First-principles data

formula & symmetry & system & theory & remark & result \\
\hline
KNa2BiBr6 & R3 & neutral sodium vacancy (V(Na)) (site 2 of 2), 30-atom cell, from the pure elements & SCAN+rVV10 & doubtful: it includes the strain energy of another functional's geometry & formation energy 4.57 eV \\
NiPd7Cu2 & Amm2 & - & r2SCAN & doubtful & volume 13.9 Å³/atom \\
Sn2CdHgSe4 & Pm & - & HSE06+D3 & - & computed band gap 0.91 eV \\
Ir8Co & I4/mmm & (100) face, 16.1 Å film & r2SCAN & doubtful & surface energy 2.91 J/m2 \\
SnGeSi10 & Pmm2 & - & r2SCAN+rVV10 & - & computed widest gap near the Fermi level 0.389 eV; computed gap between filled and empty levels 0.389 eV \\
TiPd & P4/mmm & (110) face, 15.8 Å film & r2SCAN & - & work function 4.11 eV \\
Fr4HgP2 & C2/m & - & HSE06 & - & lattice constant a 11.00 Å; lattice constant b 6.351 Å; lattice constant c 10.25 Å; density 5.733 g/cm³; mean distance to the nearest neighbour 3.130 Å; mean distance from P to its nearest neighbour 2.401 Å \\
Pt2AuSn4 & R-3m & gallium-for-tin substitution (Ga(Sn)) (6-fold site), 1 in 16 & PBEsol & - & density of states within about 0.4 eV of the Fermi level 0.342 states/eV per atom \\
CaMgLa2 & P4/mmm & - & r2SCAN+SOC & - & density of states within about 0.4 eV of the Fermi level 1.134 states/eV per atom \\
Cd3Zn2S2Te3 & Cm & neutral H interstitial, 30-atom cell, from the pure elements & r2SCAN & - & formation energy 1.20 eV \\
Heusler MnRh2Al & - & (110) face, 6.3 Å film & optB86b-vdW & - & work function 4.75 eV \\
RhAsP & P2_1/c & (001) face, 11.0 Å film & PBEsol & - & surface energy 1.35 J/m2 \\
Mg2HgZnS4 & P3m1 & - & HISS & - & computed widest gap near the Fermi level 2.574 eV; computed gap between filled and empty levels 2.574 eV \\
Hf2Ni4ZnGa & - & (10-10) film, about 10 Å thick, with Pd for the outermost Ni & r2SCAN & - & density of states within about 0.2 eV of the Fermi level 0.496 states/eV per atom \\
ZrGe2O6 & P-31m & (11-20) surface, 9.8 Å film & HSEsol & - & computed smallest direct gap 5.370 eV \\
TaMnNi14 & P4/mmm & neutral interstitial nitrogen atom (N(i)), 32-atom cell & PBEsol & - & largest shift of a host atom 0.170 Å \\
Mg3BN3 & P4/mmm & platinum-for-boron substitution (Pt(B)), 1 in 8 & LDA & doubtful: the moment doesn't fit the electron count, so bands are partly filled on this k-mesh & net spin moment of the cell 2.506 μB; largest spin moment on one atom 0.565 μB \\
KTlO2 & R-3m & (11-20) surface, 6.9 Å film & mBEEF & - & electron affinity 3.02 eV \\
SrNi2P2 & I4/mmm & (100) face, 11.7 Å film & HISS & - & work function 3.68 eV \\
Sc2AlIn3N6 & P31m & - & PBEsol & doubtful & hole mass (harmonic mean over directions) 0.610 m_e \\
B2 CoAl & - & boron-for-aluminum substitution (B(Al)), 3.12% B & HSE06 & doubtful: the k-mesh, or the interpolation on it, may be too coarse & density of states within about 0.4 eV of the Fermi level 0.278 states/eV per atom \\
Hf2Co2Au & P4/mbm & (100) surface, 10.4 Å film & HSE06 & - & computed band gap 0.00 eV \\
CoNi2Zn & R-3m & (10-10) face, 3.6 Å film & PBEsol+DMFT & - & computed band gap 0.00 eV \\
TaNi9Sb2 & P4/mmm & - & SOGGA & - & density of states within about 0.4 eV of the Fermi level 0.654 states/eV per atom \\
MoFeGa & P-62m & - & AM05 & - & density of states within about 0.4 eV of the Fermi level 0.562 states/eV per atom \\
ScCu2O4 & C2/c & - & r2SCAN & doubtful: the cell's symmetry or starting geometry may have kept it from a lower structure & lattice constant a 7.676 Å; lattice constant c 5.429 Å \\
BaIr2Sn2 & P4/nmm & (100) face, 9.1 Å film & optB88-vdW & - & work function 3.71 eV \\
MgCu3Zn2 & P6_3/mmc & (10-10) face, 10.8 Å film & HSE06 & doubtful: it includes the strain energy of another functional's geometry & surface energy 1.43 J/m2 \\
FeGe11N12O6 & P1 & - & r2SCAN+rVV10 & - & largest spin moment on one atom 3.338 μB \\
LiBaP & P6_3/mmc & (11-20) face, 9.0 Å film & vdW-DF3-opt2 & - & electron affinity 2.48 eV \\
MgAl2O4 & I4_1/amd & - & DSH & - & computed widest gap near the Fermi level 9.030 eV; computed gap between filled and empty levels 9.030 eV \\
YOCl & R-3m & - & DD-RSH-CAM & - & computed widest gap near the Fermi level 7.649 eV; computed gap between filled and empty levels 7.649 eV \\